Calculated properties

* a free-standing (0001) film of 6 cation layers cut from hexagonal (P-3m1) La2O3, indexed on a 3.9 × 3.9 × 6.1 Å cell, 2×2 cell, bare, doped with 1 Si for La and 1 N for O per 53 Å² cell, dopants in the second cation layer: r2SCAN+rVV10 (remark: not checked against measurements) smallest Si-to-N distance r_min 1.73 Å, mean change in the vectors of bonds distant from the dopant sites 0.07 Å